compound; space group; system; functional; result
OICl; R-3; -; PBEsol; "a 15.58 Å; lattice parameter c 6.529 Å"
HfZrO4; Pc; -; PBEsol; "a 5.056 Å; b-axis length 5.035 Å; lattice parameter c 5.240 Å; density ρ 8.310 g/cm³; average nearest-neighbor distance 2.063 Å; conventional unit cell angle β 90.16 °"
HfThSi2O8; I-4m2; F_O (site 1 of 2), substitution level 1/24; PBEsol; "a 6.864 Å; lattice parameter c 6.189 Å; mean separation between the doped site and its nearest neighbour (NN) 1.621 Å; relative change in mean atomic volume 0.849 %"
ordered Cd0.2Mg0.8O; I-4m2; N_O (site 3 of 3), 10% N-doped; r2SCAN; "a 3.339 Å; lattice parameter c 23.06 Å; average nearest-neighbor distance at the 4-coordinate dopant site 2.051 Å; relative change in mean atomic volume 1.604 %"
TaMoSe3Te; P3m1; Sc substituting for Mo, 1 in 4; rVV10; "a 3.525 Å; lattice parameter c 13.29 Å; average nearest-neighbor distance at the 6-coordinate dopant site 2.772 Å; relative change in mean atomic volume 2.017 %"
Ga2AlAsSb2; Imm2; Si_Al, substitution level 1/5; PBEsol; "a 4.255 Å; b-axis length 12.68 Å; lattice parameter c 5.941 Å; average nearest-neighbor distance at the 4-coordinate dopant site 2.542 Å; relative change in mean atomic volume 0.214 %"
ordered CdS0.125Se0.875; Pm; As_Se (site 6 of 7), 14.3% As-doped; LDA; "a 10.16 Å; b-axis length 4.139 Å; lattice parameter c 10.17 Å; average nearest-neighbor distance at the 4-coordinate dopant site 2.586 Å; relative change in mean atomic volume -0.419 %"
SbTiNbO6; P-1; N_O (site 4 of 6), 8.33% N-doped; r2SCAN; "a 4.869 Å; b-axis length 5.543 Å; lattice parameter c 8.697 Å; average nearest-neighbor distance at the 3-coordinate dopant site 2.084 Å; relative change in mean atomic volume 1.753 %"